Computed values

When intermetallic Mg2Pd2In3 [C2/m] is calculated with MACE-MPA-0 (machine-learned potential), the volume is 21.0 Å³/atom. When Ti4As3 (titanium arsenide) [I-43d] is calculated with rSCAN, the density of states within about 0.4 eV of the Fermi level is 0.770 states/eV per atom. We ran DFT (PBEsol) on intermetallic Ir2CoNiAl4 [P4/mmm] and found that its density of states within about 0.4 eV of the Fermi level is 0.414 states/eV per atom, its spin polarisation near the Fermi level is 4.24 % and its largest spin moment on one atom is 0.257 μB. We ran MACE-MPA-0+D3(BJ) (machine-learned potential) on AuInSe2 (gold indium selenide) [Fmm2] and found that its volume is 28.1 Å³/atom. We ran HISS on intermetallic RhPt2CuNi4 [I4/mmm] and found that its net magnetic moment is 0.59 μB/atom. When a (010) slab of K2BeO2 (potassium beryllium oxide) [P21/c] (8.6 Å thin film) is calculated with HLE16, the ionization energy is 4.19 eV. When a CdSnGe2O6(001) slab [C2/c] (10.5 Å thin film) is calculated with HISS, the electron affinity is 3.36 eV. When a (110) slab of TiNiSb (titanium nickel antimonide) [F-43m] (6.2 Å thin film) is calculated with HSE06 hybrid DFT, the density of states within about 0.2 eV of the Fermi level is 0.552 states/eV per atom. We ran DFT (PBEsol) on Ca2CoMoO6 (calcium cobalt molybdenum oxide) [I4/m] and found that its reflectance at 589 nm is 13.25 %, its refractive index at 589 nm is 2.068, its extinction coefficient at 589 nm is 0.351, its refractive index at 193 nm is 1.922 and its extinction coefficient at 193 nm is 0.957. We ran PET-MAD-S 1.6 (machine-learned potential) on Cl substituting for S (site 1 of 2) in Nb2S [C2/m] (1 in 12) and found that its substitution energy is 1.60 eV. We ran DFT (PBEsol) on Zr6AlN (zirconium aluminum nitride) [R-3] (remark: without LO-TO splitting) and found that its highest zone-center phonon frequency is 540 cm-1. We ran optB88-vdW on the point defect V_Ge^{×} in ordered TiSi0.75Ge0.25 [P2/m] (32 atoms per supercell, pure elements as reference) (remark: doubtful: it includes the strain energy of another functional's geometry) and found that its formation energy is 1.73 eV. When Bi substituting for Sn in Na2CoSnO4 [P2/m] (1 in 4) is calculated with DFT-LDA (remark: doubtful: it includes the strain energy of another functional's geometry), the substitution energy is 2.32 eV. We ran MVS on Y3Sb2S [P-3m1] and found that its density of states within about 0.2 eV of the Fermi level is 0.265 states/eV per atom. When Co2MgSi (cobalt magnesium silicide) [Immm] is calculated with WC, the calculated band gap is 0.00 eV. When GaAl3As2Sb2 [P3m1] is calculated with PET-OMAD-S (machine-learned potential), the shear modulus (Hill average) is 28.96 GPa, the Young's modulus (Hill average) is 74.03 GPa, the elastic constant C11 is 94.16 GPa, the elastic constant C12 is 38.46 GPa, the elastic constant C13 is 29.93 GPa and the elastic constant C33 is 116.4 GPa.